Calculated properties

Task: estimate the rev-vdW-DF2 result for ordered Sn$_{0.5}$Ge$_{0.5}$O in P4/nmm, no. 129 ((001)-plane biaxial strain: +1.5%).
Answer: energy relative to the unstrained cell 3.796 meV/atom and mean in-plane stress, positive in tension 2.685 GPa

Task: estimate the PET-OMat-S+D3(BJ) (machine-learned potential) result for a 2D sheet of HfNBr (hafnium nitride bromide) (+1% in-plane biaxial strain).
Answer: energy relative to the unstrained cell 2.703 meV/atom and mean in-plane stress, positive in tension 1.761 N/m

Task: estimate the MACE-MPA-0 (machine-learned potential) result for Ag$_9$InSnBi in Amm2, no. 38 (under uniaxial strain of +0.75% in the [100] direction).
Answer: energy relative to the unstrained cell 0.097 meV/atom and uniaxial stress, positive in tension 0.211 GPa

Task: estimate the PET-OMat-S (machine-learned potential) result for LiSc$_2$Ga$_2$ in P4/mbm, no. 127 ((100)-plane biaxial strain: +2.4%).
Answer: energy relative to the unstrained cell 5.049 meV/atom and mean in-plane stress, positive in tension 1.611 GPa

Q: What does LDA give for Ba$_2$F$_2$ClI in P4mm, no. 99 (under uniaxial strain of +0.5% in the [110] direction)?
A: The energy relative to the unstrained cell is 0.126 meV/atom and the uniaxial stress, positive in tension is 0.271 GPa.

Q: What does SevenNet-l3i5 (machine-learned potential) give for NbSiC2 in R3m (+5.4% shear strain between [11-20] and [1-100])?
A: The energy relative to the unstrained cell is 10.23 meV/atom and the shear stress is 4.886 GPa.

Q: What does SevenNet-l3i5 (machine-learned potential) give for InGa$_3$Al$_2$P$_6$ in Pm, no. 6 (under uniaxial strain of +0.5% in the [010] direction)?
A: The energy relative to the unstrained cell is 0.179 meV/atom and the uniaxial stress, positive in tension is 0.518 GPa.

Q: What does PBE give for ScLuO$_3$ in P3m1, no. 156 ((0001)-plane biaxial strain: +0.8%)?
A: The energy relative to the unstrained cell is 1.370 meV/atom and the mean in-plane stress, positive in tension is 2.219 GPa.

Task: estimate the SevenNet-l3i5+D3(BJ) (machine-learned potential) result for a 2D sheet of SnPtS$_4$ (+3.6% in-plane biaxial strain).
Answer: energy relative to the unstrained cell 23.13 meV/atom and mean in-plane stress, positive in tension 2.584 N/m

Task: estimate the SevenNet-l3i5+D3(BJ) (machine-learned potential) result for GeCrTe3 in R-3 (+2% biaxial strain in the (0001) plane).
Answer: energy relative to the unstrained cell 4.784 meV/atom and mean in-plane stress, positive in tension 1.376 GPa

Task: estimate the PBE+D3(BJ) result for w-indium mononitride ((0001)-plane biaxial strain: -0.75%).
Answer: energy relative to the unstrained cell 1.228 meV/atom and mean in-plane stress, positive in tension -1.681 GPa

Task: estimate the r2SCAN+rVV10 result for ordered WS$_{1.75}$Se$_{0.25}$ in P3m1, no. 156 ((0001)-plane biaxial strain: +2.4%).
Answer: energy relative to the unstrained cell 19.05 meV/atom and mean in-plane stress, positive in tension 6.658 GPa

Q: What does PET-OMAD-S (machine-learned potential) give for Ba2SrCaTi4O12 in I4/mmm (-3% biaxial strain in the (110) plane)?
A: The energy relative to the unstrained cell is 25.66 meV/atom and the mean in-plane stress, positive in tension is -12.02 GPa.

Task: estimate the PBE+U result for ordered Mg$_{0.5}$Zn$_{0.5}$O in P3m1, no. 156 ([1$\bar{1}$00], [11$\bar{2}$0] shear strain component = +4.5%).
Answer: energy relative to the unstrained cell 3.700 meV/atom and shear stress 2.152 GPa

Task: estimate the SevenNet-0 (machine-learned potential) result for Zr$_6$NiTe$_2$ in P$\bar{6}$2m, no. 189 ((0001)-plane biaxial strain: +1.2%).
Answer: energy relative to the unstrained cell 2.689 meV/atom and mean in-plane stress, positive in tension 1.661 GPa

Task: estimate the EAM (force field) result for Zr$_4$Al$_3$ in P6/mmm, no. 191 ((0001)-plane biaxial strain: -1.2%) (remark: doubtful: it relaxed to a cell whose proportions differ from the given one's by over 8%).
Answer: energy relative to the unstrained cell 3.176 meV/atom and mean in-plane stress, positive in tension -2.121 GPa

Task: estimate the PBE result for Sn2Ge2SeTe3 in Cm (+0.8% uniaxial strain along [001]).
Answer: energy relative to the unstrained cell 0.149 meV/atom and uniaxial stress, positive in tension 0.200 GPa

Task: estimate the PBEsol result for a 2D sheet of HfNI (hafnium nitride iodide) (+1% in-plane biaxial strain).
Answer: energy relative to the unstrained cell 2.686 meV/atom and mean in-plane stress, positive in tension 2.388 N/m

Q: What does PBE give for TiSi (titanium monosilicide) in Cmmm, no. 65 ((001)-plane biaxial strain: +3%) (remark: doubtful)?
A: The energy relative to the unstrained cell is 12.77 meV/atom.

Q: What does LDA give for W2S3Se in Cm (+1% biaxial strain in the (100) plane) (remark: doubtful: it includes the strain energy of another functional's geometry)?
A: The energy relative to the unstrained cell is 7.757 meV/atom.

Task: estimate the SevenNet-0 (machine-learned potential) result for TaW$_3$Mo$_3$ in Cm, no. 8 ((001)-plane biaxial strain: +0.5%).
Answer: energy relative to the unstrained cell 0.607 meV/atom and mean in-plane stress, positive in tension 1.202 GPa

Q: What does PBEsol give for La$_3$Al$_3$N$_2$O$_6$ in Cm, no. 8 (uniaxially strained by +2.4% along [001], zero transverse strain)?
A: The energy relative to the unstrained cell is 5.188 meV/atom and the uniaxial stress, positive in tension is 4.793 GPa.

Q: What does rev-vdW-DF2 give for Ge$_2$Bi$_2$Te$_5$ in R3m, no. 160 ((0001)-plane biaxial strain: -0.5%)?
A: The energy relative to the unstrained cell is 0.405 meV/atom and the mean in-plane stress, positive in tension is -0.381 GPa.

Q: What does CHGNet 0.3.0 (machine-learned potential) give for Ti$_6$CN$_5$ in P2/m, no. 10 (+2.4% equibiaxial strain in (001), other strain components zero)?
A: The energy relative to the unstrained cell is 19.24 meV/atom and the mean in-plane stress, positive in tension is 12.30 GPa.

Task: estimate the EAM (force field) result for Ni$_3$Fe in Pmmn, no. 59 ((001)-plane biaxial strain: +1%).
Answer: energy relative to the unstrained cell 2.551 meV/atom and mean in-plane stress, positive in tension 3.683 GPa

Q: What does MACE-MPA-0 (machine-learned potential) give for BaZrNi$_8$Sn$_2$ in Cmmm, no. 65 (uniaxially strained by -2.25% along [100], zero transverse strain)?
A: The energy relative to the unstrained cell is 4.646 meV/atom and the uniaxial stress, positive in tension is -4.315 GPa.

Q: What does PBEsol give for InGaAlSb3 in Imm2 (+2% biaxial strain in the (100) plane, other dimensions held)?
A: The energy relative to the unstrained cell is 8.365 meV/atom and the mean in-plane stress, positive in tension is 2.110 GPa.

Q: What does rigid-ion Morse (force field) give for Ba3Ti2SnO9 in Cmmm (+2.25% shear strain between [010] and [100])?
A: The energy relative to the unstrained cell is 1.181 meV/atom and the shear stress is 1.274 GPa.

Task: estimate the Stillinger-Weber (force field) result for 8H-zinc monosulfide in P6$_3$mc, no. 186 ((0001)-plane biaxial strain: -2%).
Answer: energy relative to the unstrained cell 6.538 meV/atom and mean in-plane stress, positive in tension -3.067 GPa

Q: What does LDA give for GeBi$_4$Te$_7$ in P$\bar{3}$m1, no. 164 ((0001)-plane biaxial strain: -3%)?
A: The energy relative to the unstrained cell is 14.11 meV/atom and the mean in-plane stress, positive in tension is -2.475 GPa.

Task: estimate the PET-OMat-S (machine-learned potential) result for CoSn$_2$ (cobalt distannide) in I4/mcm, no. 140 ((001)-plane biaxial strain: -1.5%).
Answer: energy relative to the unstrained cell 5.505 meV/atom and mean in-plane stress, positive in tension -3.268 GPa

Q: What does PBEsol give for CaBe2Ge2-type LaIr$_2$Si$_2$ (under uniaxial strain of -1% in the [001] direction)?
A: The energy relative to the unstrained cell is 1.105 meV/atom and the uniaxial stress, positive in tension is -1.876 GPa.